DFT results

* Rh4ScSn7 intermetallic in Imma, middle pair: HSE06 electronic density of states near the Fermi level (within about 0.4 eV) 0.350 states/eV per atom
* Ti3In intermetallic in Fm-3m, neutral vacant In site, supercell of 32 atoms: r2SCAN (remark: doubtful) electronic density of states near the Fermi level (within about 0.4 eV) 0.875 states/eV per atom, spin polarization P close to the Fermi level 0.96 %, total magnetic moment per cell 14.38 μ_B, maximum local spin moment 1.620 μ_B
* Co7Ni intermetallic in Fm-3m: r2SCAN+rVV10 electronic density of states near the Fermi level (within about 0.4 eV) 0.864 states/eV per atom, spin polarization P close to the Fermi level -70.60 %, maximum local spin moment 1.944 μ_B
* Co5Cu2 intermetallic in P3m1, Ni-for-Co substitution (site 5 of 10), doped with 3.33% nickel: PBEsol electronic density of states near the Fermi level (within about 0.4 eV) 0.857 states/eV per atom, spin polarization P close to the Fermi level -50.95 %, total magnetic moment per cell 46.24 μ_B, maximum local spin moment 1.648 μ_B
* NbCoAl5 intermetallic in P4/mmm, neutral vacant Al site (12-fold site), supercell of 28 atoms: PBEsol electronic density of states near the Fermi level (within about 0.4 eV) 0.435 states/eV per atom
* lanthanum rhodium zinc silicide LaRh2ZnSi in P4/nmm, neutral vacant Si site, supercell of 30 atoms: r2SCAN electronic density of states near the Fermi level (within about 0.4 eV) 0.416 states/eV per atom
* magnesium gallium nitride Mg6Ga5N in R-3c, neutral Mg self-interstitial, supercell of 24 atoms: r2SCAN electronic density of states near the Fermi level (within about 0.4 eV) 0.291 states/eV per atom
* InSb3SeTe5 in R3m, neutral Se-on-Te antisite defect (site 4 of 5), supercell of 40 atoms: r2SCAN+D3(BJ) electronic density of states near the Fermi level (within about 0.4 eV) 0.117 states/eV per atom
* Sc2Mo2Cr7Co intermetallic in Cmm2, closely spaced impurity pair: r2SCAN electronic density of states near the Fermi level (within about 0.4 eV) 0.949 states/eV per atom, energy change ΔE on forming the pair from isolated defects -0.153 eV
* yttrium tantalum cobalt boride YTaCo4B4 in P4/mmm: r2SCAN electronic density of states near the Fermi level (within about 0.4 eV) 0.474 states/eV per atom
* Ba2SrAg intermetallic in Pnma: PBEsol electronic density of states near the Fermi level (within about 0.4 eV) 1.161 states/eV per atom
* zirconium germanide Zr5Ge3 in P6_3/mcm: HSE06 electronic density of states near the Fermi level (within about 0.4 eV) 0.384 states/eV per atom
* CaMgCu in P31m, neutral Ca interstitial, 27-atom cell: MS1 electronic density of states near the Fermi level (within about 0.4 eV) 0.563 states/eV per atom
* Au3CuSn4 intermetallic in P-3m1, neutral vacant Au site (site 2 of 4), supercell of 48 atoms: SOGGA11 electronic density of states near the Fermi level (within about 0.4 eV) 0.356 states/eV per atom
* ordered Zr0.5Ti2.5Sn in Pmm2: vdW-DF-cx electronic density of states near the Fermi level (within about 0.4 eV) 1.111 states/eV per atom
* iridium boride Ir3B2 in Fdd2, neutral interstitial N atom, supercell of 30 atoms: HSE06 electronic density of states near the Fermi level (within about 0.4 eV) 0.308 states/eV per atom
* Hf8W4Al11Sn intermetallic in C2/m: HSE06 electronic density of states near the Fermi level (within about 0.4 eV) 0.422 states/eV per atom
* BaPd5Au7 intermetallic in C2, neutral vacant Au site (next to 8 Au, 1 Ba and 5 Pd), supercell of 26 atoms: r2SCAN electronic density of states near the Fermi level (within about 0.4 eV) 0.480 states/eV per atom
* YPd4Al3 in R-3m: HSE06 electronic density of states near the Fermi level (within about 0.4 eV) 0.334 states/eV per atom
* gold copper tin antimonide Au2Cu2SnSb in I4mm: r2SCAN+SOC electronic density of states near the Fermi level (within about 0.4 eV) 0.317 states/eV per atom
* Ta4AlC3 MAX phase, Pd-for-Ta substitution (6-fold site), doped with 12.5% palladium: AM05 electronic density of states near the Fermi level (within about 0.4 eV) 0.279 states/eV per atom
* LaAg3Zn2 intermetallic in P6/mmm, neutral vacant La site, supercell of 36 atoms: r2SCAN+SOC electronic density of states near the Fermi level (within about 0.4 eV) 0.511 states/eV per atom
* Ti6NiBi2 intermetallic in P31m: HSEsol electronic density of states near the Fermi level (within about 0.4 eV) 0.643 states/eV per atom
* Ga3NPAs in Cm: r2SCAN+D3(BJ) electronic density of states near the Fermi level (within about 0.4 eV) 0.021 states/eV per atom
* In3AlN3As in Pm: LDA electronic density of states near the Fermi level (within about 0.4 eV) 0.151 states/eV per atom
* Pt2Cu4Al9 in R3, Pb substituting for Pt (site 2 of 2), 1 in 4: r2SCAN electronic density of states near the Fermi level (within about 0.4 eV) 0.262 states/eV per atom
* ZrAuCuNi3 intermetallic in R3m: PBEsol (remark: doubtful: the average over energy may be far from the value at the Fermi level itself, and can even change the other way) electronic density of states near the Fermi level (within about 0.4 eV) 0.566 states/eV per atom
* magnesium rhodium aluminum boride Mg2Rh5AlB2 in P4/mbm, C-for-B substitution, 1 out of 8: BEEF-vdW electronic density of states near the Fermi level (within about 0.4 eV) 0.272 states/eV per atom
* SnGe in P-4m2, Mn substituting for Sn (site 1 of 2), 1 in 16: LAK electronic density of states near the Fermi level (within about 0.4 eV) 0.161 states/eV per atom, spin polarization P close to the Fermi level 13.24 %, total magnetic moment per cell 4.156 μ_B, maximum local spin moment 4.094 μ_B
* manganese titanium vanadium selenide MnTiVSe4 in P1: PBEsol electronic density of states near the Fermi level (within about 0.4 eV) 0.551 states/eV per atom, maximum local spin moment 3.712 μ_B
* Zr4BTe4 in C2/m: r2SCAN+SOC electronic density of states near the Fermi level (within about 0.4 eV) 0.343 states/eV per atom
* TaPd9In2 intermetallic in I4/mmm: HSE06 electronic density of states near the Fermi level (within about 0.4 eV) 0.197 states/eV per atom